Simulation summary

| Crystal | Space group | System | measured | Functional | Remark | Result |
|---|---|---|---|---|---|---|
| PbSiGe2 | P-4m2 | neutral O interstitial, 32-atom cell | - | GGA-PBEsol | - | maximum host-atom displacement 0.625 Å |
| Al10CuLiO16 | P2/m, #10 | - | - | MACE-MPA-0 (machine-learned potential) | - | bulk modulus 205 GPa |
| ordered In0.5Ga0.5AlS3 (010) surface | Cm, #8 | 5.5 Å thin film | - | GGA-PBEsol | - | ionization energy 6.06 eV |
| NbW3 | P4/mmm, #123 | neutral W vacancy (V_W) (next to 8 W), 32-site supercell | - | r²SCAN | - | density of electronic states g(E) within roughly 0.4 eV on either side of the Fermi level 0.539 states/eV per atom |
| Y3InPN3 | P4/mmm | - | - | r²SCAN | doubtful: the cell and its end members may not have kept one structure | mixing enthalpy with respect to Pm-3m Y3InN4 and Pm-3m Y3InP4 269.9 meV/atom |
| HfO3Zn | R3c, #161 | - | - | GGA-PBEsol | - | cell volume per atom 11.4 A^3/atom |
| ordered Mo0.5W0.5Se2 | - | Cr-for-W substitution (Cr_W) in a sheet, 12.5% Cr-doped | - | HSE | doubtful | calculated largest gap near E_F 1.790 eV; calculated HOMO-LUMO gap 1.790 eV |
| wurtzite-derived GeMgN2 (010) surface | - | 13.2 Å thin film | - | GGA-PBEsol | - | mean nearest-neighbour (NN) spacing 1.888 Å; slab thickness d between the centres of the outermost atoms 11.90 Å; minimum nearest-neighbour distance 1.748 Å |
| ordered Na0.5Li0.5Ta0.5Nb0.5O3 | R3, #146 | - | - | MACE-MPA-0 (machine-learned potential) | - | elastic stiffness constant C44 20.21 GPa; highest zone-center phonon frequency of the computed cell 769.6 cm-1; mixing enthalpy with respect to R3 NaLiNb2O6 and R3 NaLiTa2O6 -2.263 meV/atom; ν (Hill average) 0.291; longitudinal wave velocity of the polycrystalline aggregate 4.812 km s⁻¹; transverse acoustic velocity v_T in polycrystalline form 2.612 km s⁻¹ |
| Co5Fe2 | C2/m, #12 | - | - | GGA-PBE | - | E_form 0.02 eV per atom |
| monoclinic CoGe | C2/m | (010) surface, 9.3 Å film | - | GGA-PBEsol | - | mean nearest-neighbour (NN) spacing 2.338 Å; slab thickness d between the centres of the outermost atoms 7.460 Å; minimum nearest-neighbour distance 2.295 Å |
| ordered HfSSe0.5Te0.5 | Pm, #6 | neutral F interstitial defect (F_i), 24 atoms per supercell, pure elements as reference | - | PET-MAD-S 1.6 (machine-learned potential) | doubtful: it includes the strain energy of another functional's geometry | defect formation enthalpy ΔH_f -2.36 eV |
| Al3FeNi3Zn (110) surface | P4mm, #99 | 10.3 Å thin film | - | GGA-PBE | - | mean nearest-neighbour (NN) spacing 2.463 Å; slab thickness d between the centres of the outermost atoms 8.577 Å; minimum nearest-neighbour distance 2.389 Å |
| Mg3Al4 | C2/m | Zn substituting for Al (next to 6 Al and 6 Mg), 8.33% Zn | - | GGA-PBEsol | doubtful: the cells may differ in a second way, such as a distortion that only some of them made, so their differences needn't come from the stated change | density of electronic states g(E) within roughly 0.4 eV on either side of the Fermi level 0.390 states/eV per atom |
| ZrTiO4 | C2/m | (110) surface, 7.3 Å film | - | GGA-PBEsol | - | electron affinity (EA) 4.00 eV |
| Ru2ZnSi | P4/mmm | (110) surface, 4.1 Å film | - | GGA-PBEsol | - | specific surface energy 2.36 J/m² |
| AsCuS | - | thin (001)-oriented layer, t ≈ 11 Å, outermost As atoms replaced with Li | - | GGA-PBEsol | - | calculated E_g 0.00 eV |
| NbTaTe6V | Cm, #8 | - | - | MACE-MPA-0 (machine-learned potential) | - | G_H 19.58 GPa; polycrystalline Young's modulus (Hill) 49.10 GPa; highest zone-center phonon frequency of the computed cell 240.4 cm-1; mixing enthalpy with respect to C2/m Ta2NbTe6 and C2/m V2NbTe6 8.197 meV/atom |
| Sn2STe | Cm | (010) surface, 8.5 Å film | - | HSE06@PBE | - | ionization energy 4.70 eV |
| S4SnTi | C2/m, #12 | 2D form, N = 3 layers | - | r²SCAN | - | calculated E_g 0.19 eV |
| Ca3S2Se (11-20) surface | P-6m2, #187 | 10.0 Å thin film | - | HSE06@PBE | - | ionization energy 5.02 eV |
| fcc Ni (110) surface | - | 8.6 Å thin film | Ni (Fm-3m): mean surface energy = 1.94 J/m² (at melting point, in vacuum, zero creep) | GGA-PBEsol | - | specific surface energy 2.74 J/m² |
| FHNa2 (110) surface | P4/mmm, #123 | 4.7 Å thin film | - | HSE06@PBE | - | ionization energy 5.45 eV |
| NbS4W | P-6m2, #187 | Ta-for-Nb substitution (Ta_Nb), 25% Ta-doped | - | optB88-vdW | - | density of electronic states g(E) within roughly 0.4 eV on either side of the Fermi level 0.356 states/eV per atom |
| Ge2S5SbSc | P3m1, #156 | 2D form, 1 monolayer | - | PBEsol0 | doubtful | ionization energy 5.66 eV |
| LiSbTe2 | P-3m1, #164 | - | - | PET-MAD-S 1.6 (machine-learned potential) | - | elastic stiffness constant C44 18.46 GPa; ν (Hill average) 0.259; longitudinal wave velocity of the polycrystalline aggregate 3.053 km s⁻¹; transverse acoustic velocity v_T in polycrystalline form 1.741 km s⁻¹; Debye temperature Θ_D from the average sound velocity 188.9 K |
| AsB | P6_3/mmc, #194 | 2D form, 1 monolayer | bulk AsB (zincblende, F-43m): band gap = 1.82 eV | vdW-DF-cx | - | calculated E_g 0.79 eV |
| HfMoN2 (11-20) surface | P-6m2, #187 | 3.6 Å thin film | - | PW91 | doubtful: it includes the strain energy of another functional's geometry | specific surface energy 1.44 J/m² |
| Ge3SSeTe | P3m1 | (11-20) surface, 5.9 Å film | - | WC | - | electron affinity (EA) 4.12 eV |
| ordered Ba0.5Sr0.5RuO3 | Amm2, #38 | - | - | GGA-PBEsol | - | lattice constant a 7.446 Å; unit-cell parameter b 3.237 Å; unit cell dimension c 10.27 Å |
| Ta2WMo | Immm | - | - | EAM (force field) | - | cell volume per atom 16.7 A^3/atom |
| ordered Ga0.5Al0.5Te | P3m1, #156 | - | - | PBE+D3 | - | harmonic mean of the directional hole effective masses 0.286 m_e |